Simulation summary

wurtzite MgTe by HSE06 hybrid DFT -> calculated lowest direct bandgap 3.36 eV; vs experiment: band gap = 3.49 eV (β, wurtzite, direct)
tetragonal Rb2Na4Ba6Sr3Te12 (#123) by vdW-DF-cx -> calculated lowest direct bandgap 1.51 eV
monoclinic AgCuBeSiTe4 (#3) by HSE06+D3 -> calculated lowest direct bandgap 1.70 eV, calculated SOC-corrected band gap 1.41 eV, density ρ 5.92 g/cc, energy relative to competing phases 7 meV per atom
tetragonal CdBeTe2 (#122) by HSE06 hybrid DFT -> calculated lowest direct bandgap 2.73 eV, calculated SOC-corrected band gap 2.44 eV
orthorhombic Ba2Fe2O5 (#66) by r2SCAN+U -> calculated lowest direct bandgap 2.28 eV
rhombohedral K3SbTe3 (#160) by HSE06+D3 -> calculated lowest direct bandgap 1.44 eV, calculated SOC-corrected band gap 1.49 eV, density ρ 4.13 g/cc, energy relative to competing phases 34 meV per atom
monoclinic CaMo2O7 (#4) by HSE06 hybrid DFT -> calculated lowest direct bandgap 5.29 eV, calculated SOC-corrected band gap 5.28 eV, density ρ 3.00 g/cc, energy relative to competing phases 47 meV per atom
hexagonal Zn2Ti3O8 (#186) by HSE06 hybrid DFT -> calculated lowest direct bandgap 4.12 eV
LuAgS2 (Pnma) by HSE06 hybrid DFT -> calculated lowest direct bandgap 3.03 eV, density ρ 6.56 g/cc, energy relative to competing phases 6 meV per atom
SrB2C2 (I4/mcm) by HSE06 hybrid DFT -> calculated lowest direct bandgap 1.40 eV, calculated SOC-corrected band gap 0.87 eV, density ρ 3.75 g/cc, energy relative to competing phases -12 meV per atom
orthorhombic CsCdAl2P3 (#40) by HSE06 hybrid DFT -> calculated lowest direct bandgap 1.46 eV, calculated SOC-corrected band gap 1.36 eV
orthorhombic MgCdNiO4 (#74) by HSE06 hybrid DFT -> calculated lowest direct bandgap 1.81 eV, calculated SOC-corrected band gap 1.61 eV